Calculated properties

Task: estimate the DFT-r2SCAN result for a (11-21)-oriented Sc3Ru3GeP2 surface [P-62m] (terminated by 2 P over 2 Sc).
Answer: E_vac − E_F 4.11 eV

Q: What does DFT-r2SCAN give for the (100) surface plane of Y-Ir-Pt-In compound Y2IrPtIn4 [Amm2] (terminated by a half-occupied layer of In over In and YIr)?
A: The E_vac − E_F is 4.29 eV.

Q: What does DFT-r2SCAN give for the (010) surface plane of strontium manganese iron nitride (Sr8Mn2FeN8) [C2/m] (terminated by Sr8Mn2FeN8 over Sr8Mn2FeN8)?
A: The E_vac − E_F is 2.65 eV.

Task: estimate the DFT-r2SCAN result for the (101) surface of La5Cu4AuAl15 [I4mm] (ending in La over Al, Al, Cu, Al, La, Al, Al, Cu, Al, La, Al, Al, Cu, Al, La, Al, Al and Cu).
Answer: E_vac − E_F 3.53 eV